Computed values

Compound  Symmetry  Case  Method  Result
CuTaO3  R-3c, #167  -  r2SCAN+U+rVV10  net magnetic moment μ 0.00 μB/atom
Y3CuAs2O2  Cmmm, #65  -  r2SCAN+rVV10  calculated density 5.92 g/cm³; E_hull (compound itself excluded from the hull) 252 meV atom⁻¹; cohesion energy 5.77 eV per atom; electronic density of states at the Fermi level N(E_F) 0.08 per eV per atom
aluminium orthoborate  C2/c, #15  -  r2SCAN  calculated V(dE_g/dV) -13.17 eV; hydrostatic pressure coefficient of E_g 50.1 meV per GPa; calculated direct-gap volume deformation potential a_V -13.31 eV
Cu2HgSn2O4  P2/m  -  r2SCAN+rVV10  cell volume per atom 17.9 Å³/atom
YNiHfN3  P4/nmm, #129  -  r2SCAN  cell volume per atom 11.7 Å³/atom
FeScAlCrTe6  Cm, #8  -  r2SCAN+rVV10  E_hull (compound itself excluded from the hull) 62 meV atom⁻¹; cohesion energy 3.74 eV per atom
chalcopyrite magnesium germanium diarsenide  -  carriers: electrons  HSE06 with spin-orbit coupling where it matters, over all directions  average electron effective mass 0.12 m_e
FePb2Sb  C2/m, #12  -  r2SCAN+rVV10  calculated density 9.05 g/cm³; E_hull (compound itself excluded from the hull) 67 meV atom⁻¹; cohesion energy 3.44 eV per atom; electronic density of states at the Fermi level N(E_F) 0.39 per eV per atom